Q: What does r2SCAN meta-GGA give for Ge2AsP [#39] (m/n superlattice, m = 4, n = 4)?
A: The average distance between As and its 5 nearest neighbours is 2.603 Å.